{"formula": "InAl7N8", "sg": "Cm, No. 8", "case": "Ir_In center, alloy with an ordered atomic arrangement", "xc": "DD-RSH-CAM", "distance from the Ir atom to its nearest neighbour, N (charge -1) [Å]": 2.10, "displacement of the Ir atom from the lattice site (charge -1) [Å]": 0.13, "distance from the Ir atom to its nearest neighbour, N (charge -2) [Å]": 2.01, "displacement of the Ir atom from the lattice site (charge -2) [Å]": 0.46}